Simulation summary

| Crystal | System | Theory | Remark | Result |
|---|---|---|---|---|
| bare TiN(100) slab | reaction MoCl5 → MoCl4* + Cl* at a full inhibitor layer of phenol (bound by phenol → C6H5O* + ½ H2; 5.6 per nm²), less one molecule per cell,, 1.78 nm² supercell | r2SCAN+rVV10 | not checked against measurements; the top may be a constrained point on the way into the layer | energy of the transition state with respect to the separated reactants -0.28 eV; ETS(inhibited) − ETS(uninhibited), each at its best site 5.35 eV |
| clean Mo(110) | reaction C8H20NSi* + H2 → SiMe2(nBu)(NMe2) + H* at a full inhibitor layer of butyl(dimethylamino)dimethylsilane (bound by SiMe2(nBu)(NMe2) → SiC8H20N* + ½ H2; 2.0 per nm²), in-plane cell area 1.54 nm², pressure of the gas 10 Pa | transition-state theory on r2SCAN+rVV10 | this method missed its lab check on layers' densities and losses; a barrierless path may exist; a higher saddle may lie on the way | log10 of the reverse rate constant in s⁻¹ at 250 °C 8.8; log10 of the reaction probability at 250 °C -1.8 |